## fluorinated monoclinic HfO2(-111), with 18.3 F per nm², Zn atom (bonded to 2 C) of intact adsorbed ZnEt2, coverage 0.76 per nm²
HSE06 ΔSCF on r2SCAN+rVV10 geometries results
remark: not checked against measurements; the surface is metastable, as it has a lower form; a bond of the surface opens
ΔBE of Zn 2p3/2 vs. 2-fold C-coordinated Zn in gas-phase Zn(C2H5)2: -0.30 eV